DFT results

Pt(CH3)* + H* → Pt* + CH4* on the Si-terminated PtSi(011) surface (lattice parameters b < a < c) by rev-vdW-DF2 (remark: the saddle is only one stage's, and another may be higher; DFT didn't follow the whole path) => Pt-C separation at the saddle point for the dissociating bond 2.18 Å, transition-state C–H distance for the bond being formed 1.55 Å, ν‡ (magnitude of the imaginary frequency, fixed slab) 753 cm^-1, net Bader charge on the adsorbate in the activated complex -0.50 e, ZPE correction to the forward barrier -0.03 eV
surface reaction Pt(CH3)3_ads → Pt(CH3)2_ads + CH3_ads over Pt(111) by rev-vdW-DF2 => Pt-C separation at the saddle point for the dissociating bond 2.17 Å, ν‡ (magnitude of the imaginary frequency, fixed slab) 160 cm^-1, net Bader charge on the adsorbate in the activated complex 0.23 e, ZPE correction to the forward barrier -0.08 eV